Simulation summary

Compound & System & Functional & Remark & Ground-state spin multiplicity (2S + 1) \\
\hline
gaseous WCp(NO)⁻ & anion of: (cyclopentadienyl)(nitrosyl)tungsten & ωB97M-V//ωB97X-D3(BJ) & - & 4 \\
gaseous MoH⁺ & cation of: molybdenum monohydride & ωB97M-V//ωB97X-D3(BJ) & - & 5 \\
gaseous SiBrI & name: bromoiodosilylene & ωB97M-V//ωB97X-D3(BJ) & - & 1 \\
gaseous SnOF⁺ & cation of: fluorooxotin & ωB97M-V//ωB97X-D3(BJ) & a ground state's spin is unsure & 1 \\